monolayer PbI2 on Ca2N was studied in r²SCAN+rVV10 with HSE06 band edges (remark: the sheet didn't stay whole; this method failed a lab check: a barrier's change between two contacts, against spectra), where its hole barrier equals 1.282 eV.
Ta2Se on AlN(10-10) was studied in r²SCAN with HSE06 band edges (remark: this method failed its lab check), where its electron barrier equals 2.65 eV and its hole barrier equals 2.96 eV.